{"compound": "a free-standing (110) film of 8 cation layers cut from polar orthorhombic (Pca21) HfO2", "system": "polar axis c, with 1 × (O replaced by NH) on each face per 36 Å² cell", "method": "r²SCAN+rVV10", "remark": "the same calculation in HSE06 missed its lab check; sensitive to the arrangement of H; the k-mesh can miss a band edge", "IE from the bulk valence band edge (two-face mean) [eV]": 6.15}
{"compound": "adsorbed CH3CH(CH3)NC(CH2)NC(CH3)CH3 on Ni/Si-terminated NiSi(111)", "method": "optB88-vdW//rev-vdW-DF2", "remark": "the same calculation in rev-vdW-DF2 missed its lab check", "formation energy w.r.t. CH4(g) + NH3(g) + H2(g) [eV]": 5.70}